DFT-r2SCAN predicts that osmium at an interstitial site (Osᵢ) in zirconium disilicide (Cmcm, #63) has a Bader charge of Os of -2.79 e, a magnetic moment of Os of 0 μB, a relaxation volume of 18.9 Å³, a shortest Os-Si distance of 2.31 Å and a shortest Os-Zr distance of 2.94 Å.

DFT-r2SCAN gives osmium at an interstitial site (Osᵢ) in titanium silicon carbide (P6₃/mmc, #194) a Bader charge of Os of -2.05 e, a magnetic moment of Os of 0 μB, a relaxation volume of 13.4 Å³, a shortest Os-Si distance of 2.30 Å and a shortest Os-Ti distance of 2.55 Å.

DFT-r2SCAN gives a substitutional osmium impurity (Os_W) in tungsten (Pm3̄n, #223) (most stable of the symmetry-inequivalent sites) a Bader charge of Os of -1.40 e, a magnetic moment of Os of 0 μB, a relaxation volume of -2.4 Å³ and a shortest Os-W distance of 2.81 Å.

DFT-r2SCAN gives osmium interstitial migration in dimolybdenum carbide (Pbcn, #60) (b > c > a) a Bader charge of Os (at the transition state) of -0.39 e, a magnetic moment of Os (at the transition state) of 0 μB, a relaxation volume (at the transition state) of 16.6 Å³, a shortest Os-C distance (at the transition state) of 2.19 Å and a shortest Os-Mo distance (at the transition state) of 2.32 Å.

DFT-r2SCAN gives osmium at an interstitial site (Osᵢ) in titanium monosilicide (Pnma, #62) a Bader charge of Os of -1.97 e, a magnetic moment of Os of 0 μB, a relaxation volume of 25.2 Å³, a shortest Os-Si distance of 2.32 Å and a shortest Os-Ti distance of 2.38 Å.

DFT-r2SCAN predicts that osmium diffusion by exchange with a vacancy in Ti₂CN (I4₁/amd, #141) (ordered compound, not a random alloy, X_Ti–V_Ti pair (X = migrating atom)) has a Bader charge of Os (at the transition state) of 0.86 e, a magnetic moment of Os (at the transition state) of 0 μB, a relaxation volume (at the transition state) of 5.5 Å³, a shortest Os-C distance (at the transition state) of 2.00 Å, a shortest Os-N distance (at the transition state) of 2.07 Å and a shortest Os-Ti distance (at the transition state) of 2.53 Å.

DFT-r2SCAN predicts that an osmium substitutional on aluminum (Os_Al) in AlIr (Pm3̄m, #221) has a Bader charge of Os of -0.20 e, a magnetic moment of Os of 0 μB, a relaxation volume of 4.3 Å³, a shortest Os-Ir distance of 2.65 Å and a shortest Os-Al distance of 2.94 Å.

DFT-r2SCAN predicts that an osmium substitutional on niobium (Os_Nb) in niobium nitride (P6̄m2, #187) has a Bader charge of Os of 0.57 e, a magnetic moment of Os of 0.6 μB, a relaxation volume of -1.0 Å³, a shortest Os-N distance of 2.16 Å and a shortest Os-Nb distance of 2.79 Å.